We ran DFT (PBEsol) on MnPbSb₂O₈ (space group Cmmm, No. 65) (remark: without LO-TO splitting) and found that its top optical phonon is 619 cm-1.
When KNaTlPO4 (space group I-4) is calculated with HSE06 hybrid DFT, the calculated smallest direct gap is 4.912 eV.